DFT results

With r2SCAN+rVV10, we obtain for the (001) monoclinic Ga2CrS4 surface (space group C2/m) a surface energy per unit area of 0.14 J/m².
Calculations on triclinic BaBeSiO2F4 (space group P-1) with r2SCAN yield a computed VBM–CBM gap of 6.35 eV.
With PBEsol, we obtain for LiTaO2 (space group R3m) a net spin moment of 0.00 μB per atom.
Calculations on DyY3S6 (space group P21/m) with r2SCAN+rVV10 yield an average volume per atom of 22.9 Å3/atom.